Simulation summary

Formula, Space group, Method, Total magnetic moment allowing for noncollinear order [μB per formula unit]
CuFeSc2O5, "Pna21, #33", "r2SCAN+U, by a search for non-collinear orders", 0.00
CaCu3HfTc3O12, "P1, #1", "r2SCAN+U, by a search for non-collinear orders", 0.00
Fe3GaRh2O9, "P63/mcm, #193", "r2SCAN+U, by a search for non-collinear orders", 0.00
Mo2O5, C2/c, "r2SCAN+U, by a search for non-collinear orders", 1.00